{"compound": "rubidium lanthanum oxide RbLaO2", "space_group": "R-3m, rhombohedral", "method": "HSE06 hybrid DFT", "calculated smallest direct gap [eV]": 4.839}